Formula	Space group	Functional	Remark	net magnetic moment μ [μ_B/atom]
HfTi3Ir4SnSb3	P-43m	r²SCAN	-	0.00
ZnAl2GeSb4	Pmn21	r²SCAN+rVV10	-	0.00
MnAlSi	P4/mmm	r²SCAN+rVV10	-	0.00
Zr2Al4C5	R-3m	vdW-DF-cx	-	0.00
ZnSc8Ti9N18	R3m	r²SCAN	-	0.00
Mg3B4O	R-3m	r²SCAN	-	0.00
Sn3W2O9	P63/m	r²SCAN	-	0.00
ordered Cu2Cd0.5Zn0.5O4	I-4m2	r²SCAN	-	0.00
Cu6BeAl	Fm-3m	r²SCAN	-	0.00
zincblende AlP	-	HSE06+D3	-	0.00
La3ThP4	Pm-3m	r²SCAN	-	0.00
TiMoC2	P6_3/mmc	r²SCAN	-	0.00
CH3NH3Na2InSi(BF4)2F6	P1	r²SCAN	-	0.00
Hg2Zn	Pnnm	r²SCAN	-	0.00
Co2AlGe2	P-4c2	r²SCAN+rVV10	-	0.20
Tm2SnS5	Imm2	r²SCAN	4f moments left out	0.00
AgNiAuO4	P2/m	r²SCAN	-	0.00
Sr2Ac3N3H4	I4/mmm	r²SCAN	-	0.00
Ca5La3Cu8O16	P4/mmm	r²SCAN	-	0.00
GaSn3Sb4	Pm-3m	r²SCAN	-	0.00
TiNb4O5	P4/mmm	GGA-PBEsol	-	0.00
Ra6IrAg	R3	r²SCAN	-	0.00
HoScPd	Pnma	r²SCAN	4f moments left out	0.00
Re8RuOs	Pm	r²SCAN	-	0.00